Computed values

Task: estimate the r2SCAN result for monoclinic Ni2CuB in C2/m, monoclinic.
Answer: electrons per atom (filled shells, Ni 3d) 8.8, band centre from the Fermi level (filled shells, Ni 3d) -2.35 eV, electrons per atom (filled shells, Cu 3d) 9.7, band centre from the Fermi level (filled shells, Cu 3d) -2.84 eV, electrons per atom (filled shells, B 2p) 2.8 and band centre from the Fermi level (filled shells, B 2p) -5.51 eV

Q: What does r2SCAN give for rhombohedral La6Rh2IrPt in R3, rhombohedral?
A: The electrons per atom (filled shells, Ir 5d) is 8.0, the band centre from the Fermi level (filled shells, Ir 5d) is -2.85 eV, the electrons per atom (filled shells, Pt 5d) is 8.9 and the band centre from the Fermi level (filled shells, Pt 5d) is -3.84 eV.

Task: estimate the r2SCAN result for rhombohedral KLuS2 in R-3m, rhombohedral.
Answer: electrons per atom (filled shells, K 3p) 6.0, band centre from the valence band top (filled shells, K 3p) -13.03 eV, electrons per atom (filled shells, Lu 5d) 1.8, electrons per atom (filled shells, Lu 4f) 14, band centre from the valence band top (filled shells, Lu 4f) -3.63 eV and electrons per atom (filled shells, S 3p) 4.9

Task: estimate the r2SCAN+rVV10 result for Laves phase KBi2.
Answer: electrons per atom (filled shells, K 3p) 6.0, band centre from the Fermi level (filled shells, K 3p) -15.28 eV, electrons per atom (filled shells, Bi 6s) 1.9, band centre from the Fermi level (filled shells, Bi 6s) -10.77 eV, electrons per atom (filled shells, Bi 6p) 3.4 and band centre from the Fermi level (filled shells, Bi 6p) -2.46 eV

Q: What does r2SCAN give for monoclinic Mg3Ag6Zn in P2_1/m, monoclinic?
A: The electrons per atom (filled shells, Ag 4d) is 9.9, the band centre from the Fermi level (filled shells, Ag 4d) is -5.22 eV, the electrons per atom (filled shells, Zn 3d) is 10 and the band centre from the Fermi level (filled shells, Zn 3d) is -7.68 eV.

Q: What does r2SCAN give for rhombohedral Mg4IrAu2 in R-3m, rhombohedral?
A: The electrons per atom (filled shells, Ir 5d) is 8.8, the band centre from the Fermi level (filled shells, Ir 5d) is -1.93 eV, the electrons per atom (filled shells, Au 5d) is 9.8 and the band centre from the Fermi level (filled shells, Au 5d) is -5.08 eV.

Q: What does r2SCAN give for tetragonal CaCo2BP in I4mm, tetragonal?
A: The electrons per atom (filled shells, Co 3d) is 7.9, the band centre from the Fermi level (filled shells, Co 3d) is -2.41 eV, the electrons per atom (filled shells, B 2p) is 2.7, the band centre from the Fermi level (filled shells, B 2p) is -3.52 eV, the electrons per atom (filled shells, P 3p) is 4.0 and the band centre from the Fermi level (filled shells, P 3p) is -4.54 eV.

Task: estimate the r2SCAN result for tetragonal Mg4InGa15 in P4/mmm, tetragonal.
Answer: electrons per atom (filled shells, Ga 4p) 2.1 and band centre from the Fermi level (filled shells, Ga 4p) -3.96 eV

Q: What does r2SCAN give for PdPt3Zn7 in Cmcm?
A: The electrons per atom (filled shells, Pd 4d) is 9.6, the band centre from the Fermi level (filled shells, Pd 4d) is -3.29 eV, the electrons per atom (filled shells, Pt 5d) is 9.3, the band centre from the Fermi level (filled shells, Pt 5d) is -3.71 eV, the electrons per atom (filled shells, Zn 3d) is 10 and the band centre from the Fermi level (filled shells, Zn 3d) is -7.56 eV.

Q: What does r2SCAN+rVV10 give for monoclinic CoPt3Bi8 in P2/m, monoclinic?
A: The electrons per atom (filled shells, Bi 6p) is 3.2 and the band centre from the Fermi level (filled shells, Bi 6p) is -3.14 eV.

Task: estimate the r2SCAN+U result for triclinic Cu2NiV3(PO4)6 in P1, triclinic.
Answer: electrons per atom (filled shells, Cu 3d) 9.2, band centre from the valence band top (filled shells, Cu 3d) -2.58 eV, electrons per atom (filled shells, Ni 3d) 8.2, band centre from the valence band top (filled shells, Ni 3d) -2.23 eV, electrons per atom (filled shells, V 3d) 2.9 and band centre from the valence band top (filled shells, V 3d) -3.84 eV

Task: estimate the r2SCAN result for orthorhombic K2BO2(OH) in Pnma, orthorhombic.
Answer: electrons per atom (filled shells, K 3p) 6.0, band centre from the valence band top (filled shells, K 3p) -12.19 eV, electrons per atom (filled shells, H 1s) 0.4, band centre from the valence band top (filled shells, H 1s) -6.89 eV, electrons per atom (filled shells, B 2p) 1.1 and band centre from the valence band top (filled shells, B 2p) -3.87 eV

Task: estimate the r2SCAN+U result for LiAc2WO6 in P21/c.
Answer: electrons per atom (filled shells, Ac 6d) 1.1, band centre from the valence band top (filled shells, Ac 6d) -4.69 eV, electrons per atom (filled shells, Ac 5f) 0.4, band centre from the valence band top (filled shells, Ac 5f) -4.12 eV, electrons per atom (filled shells, W 5d) 3.2 and band centre from the valence band top (filled shells, W 5d) -5.29 eV

Q: What does r2SCAN give for monoclinic La4IrPt in C2/c, monoclinic?
A: The electrons per atom (filled shells, La 5d) is 2.1, the band centre from the Fermi level (filled shells, La 5d) is -1.92 eV, the electrons per atom (filled shells, La 4f) is 0.2, the band centre from the Fermi level (filled shells, La 4f) is -2.28 eV, the electrons per atom (filled shells, Ir 5d) is 7.9 and the band centre from the Fermi level (filled shells, Ir 5d) is -2.84 eV.

Task: estimate the r2SCAN+rVV10 result for monoclinic MnSb2S4 in C2/m, monoclinic.
Answer: electrons per atom (filled shells, Mn 3d) 5.3, band centre from the valence band top (filled shells, Mn 3d) -2.98 eV, electrons per atom (filled shells, Sb 5s) 1.9, band centre from the valence band top (filled shells, Sb 5s) -8.74 eV, electrons per atom (filled shells, Sb 5p) 2.4 and electrons per atom (filled shells, S 3p) 4.7

Q: What does r2SCAN+rVV10 give for triclinic US4Cl in P-1, triclinic?
A: The electrons per atom (filled shells, U 6d) is 2.6, the electrons per atom (filled shells, U 5f) is 2.8, the band centre from the valence band top (filled shells, U 5f) is -1.16 eV, the electrons per atom (filled shells, S 3p) is 4.1, the band centre from the valence band top (filled shells, S 3p) is -3.30 eV and the electrons per atom (filled shells, Cl 3p) is 5.4.

Task: estimate the r2SCAN result for trigonal Nb3WCr8 in P3m1, trigonal.
Answer: electrons per atom (filled shells, Nb 4d) 4.2, band centre from the Fermi level (filled shells, Nb 4d) -2.44 eV, electrons per atom (filled shells, W 5d) 4.8, band centre from the Fermi level (filled shells, W 5d) -2.63 eV, electrons per atom (filled shells, Cr 3d) 5.1 and band centre from the Fermi level (filled shells, Cr 3d) -2.14 eV

Task: estimate the r2SCAN result for cubic Sr6In2N in Fm-3m, cubic.
Answer: electrons per atom (filled shells, In 5s) 1.7, band centre from the Fermi level (filled shells, In 5s) -4.86 eV, electrons per atom (filled shells, In 5p) 3.4, band centre from the Fermi level (filled shells, In 5p) -0.72 eV, electrons per atom (filled shells, N 2p) 4.9 and band centre from the Fermi level (filled shells, N 2p) -2.36 eV

Task: estimate the r2SCAN result for rhombohedral LiCa2NpO6 in R3, rhombohedral.
Answer: electrons per atom (filled shells, Np 6d) 1.8, band centre from the valence band top (filled shells, Np 6d) -3.27 eV, electrons per atom (filled shells, Np 5f) 3.5, band centre from the valence band top (filled shells, Np 5f) -1.94 eV, electrons per atom (filled shells, O 2p) 4.8 and band centre from the valence band top (filled shells, O 2p) -1.90 eV

Q: What does r2SCAN+rVV10 give for monoclinic Y4BBr6 in C2/c, monoclinic?
A: The electrons per atom (filled shells, Y 4d) is 1.8, the band centre from the Fermi level (filled shells, Y 4d) is -3.33 eV, the electrons per atom (filled shells, B 2p) is 2.7, the band centre from the Fermi level (filled shells, B 2p) is -1.45 eV, the electrons per atom (filled shells, Br 4p) is 5.3 and the band centre from the Fermi level (filled shells, Br 4p) is -5.02 eV.

Task: estimate the r2SCAN result for trigonal Zr2Rh3In in P-3m1, trigonal.
Answer: electrons per atom (filled shells, Zr 4d) 2.8, band centre from the Fermi level (filled shells, Zr 4d) -3.23 eV, electrons per atom (filled shells, Rh 4d) 8.3, band centre from the Fermi level (filled shells, Rh 4d) -3.06 eV, electrons per atom (filled shells, In 5s) 1.1 and band centre from the Fermi level (filled shells, In 5s) -6.82 eV

Q: What does r2SCAN+U give for orthorhombic Ac2MnCrO6 in Cmmm, orthorhombic?
A: The electrons per atom (filled shells, Mn 3d) is 4.9, the band centre from the Fermi level (filled shells, Mn 3d) is -4.54 eV, the electrons per atom (filled shells, Cr 3d) is 4.1, the band centre from the Fermi level (filled shells, Cr 3d) is -3.07 eV, the electrons per atom (filled shells, Ac 6d) is 1.0 and the band centre from the Fermi level (filled shells, Ac 6d) is -4.41 eV.

Q: What does r2SCAN give for hexagonal YScZn in P6_3/mmc, hexagonal?
A: The electrons per atom (filled shells, Y 4d) is 2.7, the band centre from the Fermi level (filled shells, Y 4d) is -1.35 eV, the electrons per atom (filled shells, Sc 3d) is 1.8, the band centre from the Fermi level (filled shells, Sc 3d) is -1.05 eV, the electrons per atom (filled shells, Zn 3d) is 9.9 and the band centre from the Fermi level (filled shells, Zn 3d) is -6.95 eV.

Q: What does r2SCAN give for Pd2CuAu2 in C2/m?
A: The electrons per atom (filled shells, Pd 4d) is 9.4, the band centre from the Fermi level (filled shells, Pd 4d) is -2.28 eV, the electrons per atom (filled shells, Cu 3d) is 9.8, the band centre from the Fermi level (filled shells, Cu 3d) is -2.06 eV, the electrons per atom (filled shells, Au 5d) is 9.7 and the band centre from the Fermi level (filled shells, Au 5d) is -4.26 eV.

Q: What does r2SCAN give for orthorhombic Y4IrAl3 in Pmm2, orthorhombic?
A: The electrons per atom (filled shells, Y 4d) is 2.0, the band centre from the Fermi level (filled shells, Y 4d) is -1.75 eV, the electrons per atom (filled shells, Ir 5d) is 8.1, the band centre from the Fermi level (filled shells, Ir 5d) is -2.58 eV, the electrons per atom (filled shells, Al 3p) is 2.3 and the band centre from the Fermi level (filled shells, Al 3p) is -2.08 eV.

Task: estimate the r2SCAN result for tetragonal Ni3Ge in I4/mmm, tetragonal.
Answer: electrons per atom (filled shells, Ni 3d) 8.9, band centre from the Fermi level (filled shells, Ni 3d) -2.01 eV, electrons per atom (filled shells, Ge 4s) 1.5, band centre from the Fermi level (filled shells, Ge 4s) -10.19 eV, electrons per atom (filled shells, Ge 4p) 3.2 and band centre from the Fermi level (filled shells, Ge 4p) -4.95 eV

Q: What does r2SCAN+U give for monoclinic KMn2O(HPO4)(PO4) in P2_1/m, monoclinic?
A: The electrons per atom (filled shells, P 3p) is 1.1, the band centre from the valence band top (filled shells, P 3p) is -6.07 eV, the electrons per atom (filled shells, O 2p) is 5.1 and the band centre from the valence band top (filled shells, O 2p) is -3.80 eV.

Task: estimate the r2SCAN result for monoclinic Hf2TiNiPd3As4 in Pm, monoclinic.
Answer: electrons per atom (filled shells, Pd 4d) 9.2, band centre from the Fermi level (filled shells, Pd 4d) -3.85 eV, electrons per atom (filled shells, As 4s) 1.5, band centre from the Fermi level (filled shells, As 4s) -12.24 eV, electrons per atom (filled shells, As 4p) 3.8 and band centre from the Fermi level (filled shells, As 4p) -4.34 eV

Task: estimate the r2SCAN result for tetragonal Sc5Ru4Ge in P4/mmm, tetragonal.
Answer: electrons per atom (filled shells, Sc 3d) 1.8, band centre from the Fermi level (filled shells, Sc 3d) -1.88 eV, electrons per atom (filled shells, Ru 4d) 7.5, band centre from the Fermi level (filled shells, Ru 4d) -1.74 eV, electrons per atom (filled shells, Ge 4s) 1.5 and band centre from the Fermi level (filled shells, Ge 4s) -8.87 eV

Task: estimate the r2SCAN+rVV10 result for monoclinic C6H12F6N2OSi in P2_1, monoclinic.
Answer: electrons per atom (filled shells, N 2p) 3.9, band centre from the valence band top (filled shells, N 2p) -6.83 eV, electrons per atom (filled shells, H 1s) 0.5, band centre from the valence band top (filled shells, H 1s) -6.07 eV, electrons per atom (filled shells, Si 3p) 0.6 and band centre from the valence band top (filled shells, Si 3p) -5.30 eV

Q: What does r2SCAN give for orthorhombic Mn5Pd6Zn in Immm, orthorhombic?
A: The electrons per atom (filled shells, Mn 3d) is 5.4, the band centre from the Fermi level (filled shells, Mn 3d) is -3.84 eV, the electrons per atom (filled shells, Pd 4d) is 9.4, the band centre from the Fermi level (filled shells, Pd 4d) is -3.74 eV, the electrons per atom (filled shells, Zn 3d) is 10 and the band centre from the Fermi level (filled shells, Zn 3d) is -7.66 eV.

Task: estimate the r2SCAN result for monoclinic Cs2Rb3NpO6 in C2/m, monoclinic.
Answer: electrons per atom (filled shells, Np 5f) 3.5, band centre from the valence band top (filled shells, Np 5f) -1.61 eV, electrons per atom (filled shells, O 2p) 4.8 and band centre from the valence band top (filled shells, O 2p) -1.44 eV